DFT results

| formula | space group | system | theory | remark | result |
|---|---|---|---|---|---|
| amorphous HfO2 with 6.7 OH per nm² | - | O atom (bonded to C and Si, and to Hf of the surface) of intact adsorbed SiMe3(OEt), coverage 0.84 per nm² | r2SCAN on r2SCAN+rVV10 geometries | one small patch, and a learned potential made the glass | net Bader charge of the oxygen atom in the ground state -1.38 e; QTAIM charge of O in the presence of the core hole, including the hole's charge -0.81 e; core-hole-induced increase in the adsorbate's Bader electron count (overestimates CT) 0.12 |
| rhodium aluminide (RhAl) | No. 221 | freestanding [100]-oriented nanowire, 0.58 nm in diameter,, modeled as a periodic Al<sub>3</sub>Rh<sub>3</sub> cell of 6 atoms | RPBE on rescaled r2SCAN geometries | - | DOS at E<sub>F</sub> 0.611 states/(eV atom) |
| CH<sub>3</sub>C(C)CH<sub>3</sub>/CoAl(110) with mixed Al/Co termination | - | - | rev-vdW-DF2 | - | smallest bond length between C of the adsorbate and Co of the surface 1.78 Å; smallest bond length between C of the adsorbate and Al of the surface 2.45 Å; longest C-C bond length in the adsorbate 1.51 Å |
| clean (100)-oriented tungsten surface | - | one impact of a neutral 15 eV He atom, θ = 0° from the surface normal, impact parameters b<sub>1</sub> = 1.65 Å and b<sub>2</sub> = 1.80 Å (both top-layer W), T<sub>slab</sub> = 0 K, depth = 0 at the topmost host atom, negative above | r2SCAN molecular dynamics | one trajectory, not a mean | net potential-energy increase ΔE<sub>p</sub> after 0.5 fs 0.07 eV; net potential-energy increase ΔE<sub>p</sub> after 2.9 fs 0.26 eV; net potential-energy increase ΔE<sub>p</sub> after 5.4 fs 0.72 eV; net potential-energy increase ΔE<sub>p</sub> after 7.9 fs 1.76 eV; net potential-energy increase ΔE<sub>p</sub> after 10.5 fs 3.93 eV; net potential-energy increase ΔE<sub>p</sub> after 13.5 fs 7.52 eV |
| unsupported (110) nanosheet comprising 6 cationic layers of t-Hf<sub>0.5</sub>Zr<sub>0.5</sub>O<sub>2</sub> (P42/nmc) | - | indexed with a = 3.6 Å, b = 3.6 Å, c = 5.2 Å, alternating Hf/Zr layers, coverage of 2 H<sub>2</sub>O per 26 Å² surface cell on each side | r2SCAN on r2SCAN+rVV10 geometries | not checked against measurements; it may have no barrier to the lower form; sensitive to the arrangement of H; only metastable | magnitude of the vacuum potential step across the slab 0.01 eV |
| surface step CH<sub>2</sub>CH* + O* → CH<sub>2</sub>C* + OH* on the (0001) face of cobalt | - | - | r2SCAN+rVV10//rev-vdW-DF2 | not checked against measurements | reaction energy for separately adsorbed reactants and products -0.08 eV |
| t-phase ZrO<sub>2</sub> (space group P42/nmc) with 3.12 cation% Ba and 6.25 cation% Ta | - | fully relaxed, single Zr<sub>29</sub>Ta<sub>2</sub>BaO<sub>64</sub> SQS | r²SCAN | the same calculation in r2SCAN+rVV10 missed its lab check; the tetragonal cell is distorted, and is tetragonal only on average | average low-frequency dielectric constant at constant strain 52.0; lowest principal static dielectric constant at constant strain 19.6; middle principal static relative permittivity at fixed strain 64.2; ε<sub>max</sub>^S (static, largest principal value) 72.1 |
| otherwise H-covered 4H-SiC(000-1) with bilayer steps | - | reaction N2(g) → N2* (addition to dangling bonds; one N atom bonds to each site) at an atom of a step's edge and a top atom bonded to it (bare Si and bare C), 2.62 nm² cell | ωB97M-V//r2SCAN+rVV10 | not checked against measurements | binding energy before reaction (negative if bound) -0.21 eV; E<sub>rxn</sub> (product vs. separated reactants) 1.08 eV |